PBEsol predicts that the band of the symmetric Si-Cl stretch of Cl bonded to Si (one mode per cell) at the reacting site after the step O-H* + Si2Cl6 → O-Si(SiCl3)Cl2* + HCl (SiCl3 = trichlorosilyl) on amorphous SiO$_2$ surface model (OH coverage = 4.1 nm⁻²) (cell area 1.5 nm²) (remark: such values missed their lab check in r2SCAN+rVV10; one small patch, and a learned potential made the glass; the product may have lower forms; less sure, as it couples to atoms that were held) has a harmonic vibrational frequency of 468 cm⁻¹.
RPBE at r2SCAN's lattice gives $\mathrm{Si_{Hf}}$–$\mathrm{H_{i}}$ in o-hafnium oxide (space group Pca2$_1$) (charge +1, C1 symmetry, local vibrational mode: the highest of 2, mainly a stretch of O-H) (remark: rough, as the stretch pulls hard on its neighbours) a harmonic frequency of 3262 cm⁻¹.
r2SCAN+rVV10 predicts that the band of the wag of SiH2 bonded to two Ge (one mode per cell) at the reacting site after the step SiH2(g) → SiH2* (at the two atoms of one dimer (bare Ge and bare Ge)) on clean Si(001)-(2×1) surface (cell area 2.4 nm²) (remark: the product may have lower forms) has a harmonic vibrational frequency of 583 cm⁻¹ and a harmonic frequency ω of the deuterated analog (D for H) of 434 cm⁻¹.
r2SCAN predicts that C on O's site next to a vacancy of O in alpha-Al2O3 (space group R-3c) (charge 0, C1 symmetry, local vibrational mode: the highest of 2) (remark: its lab check passed, but had no case like this) has a harmonic frequency of 1063 cm⁻¹ and a harmonic vibrational wavenumber after ¹²C → ¹³C isotopic substitution of the defect's C of 1029 cm⁻¹.
r2SCAN+rVV10 gives the band of the N-C stretch of CH3 bonded to N (mixed with the C-C stretch of CH3 bonded to C; the 2nd highest in wavenumber of 3 such; one mode per cell) at the reacting site after the step N-H* + Hf(NEtMe)4 → N-Hf(NEtMe)3* + HNEtMe on β-Si$_3$N$_4$(0001) with 6.0 NH$_2$/nm² and 6.0 NH/nm² (cell area 1.5 nm²) (remark: such values missed their lab check in r2SCAN+rVV10; the product may have lower forms) a harmonic vibrational frequency of 1044 cm⁻¹.
ωB97X-D3(BJ) gives gaseous NbOBr2 (name: dibromooxoniobium) a harmonic vibrational frequency of mode 1 of 6 (ascending order) of 31 cm⁻¹, a harmonic vibrational frequency of mode 2 of 6 (ascending order) of 70 cm⁻¹, a harmonic vibrational frequency of mode 3 of 6 (ascending order) of 191 cm⁻¹, a harmonic vibrational frequency of mode 4 of 6 (ascending order) of 260 cm⁻¹, a harmonic vibrational frequency of mode 5 of 6 (ascending order) of 370 cm⁻¹ and a harmonic vibrational frequency of mode 6 of 6 (ascending order) of 1076 cm⁻¹.
r2SCAN+rVV10 gives the band of the torsion of NH3 bonded to Al (mixed with the motion of the slab's own bonds; one mode per cell) on AlN(0001) with 0.75 ML NH$_2$ and 0.25 ML NH$_3$ on the top-layer Al atoms (cell area 1.0 nm²) (remark: the slab has an unscreened polarization field) a harmonic vibrational frequency of 545 cm⁻¹.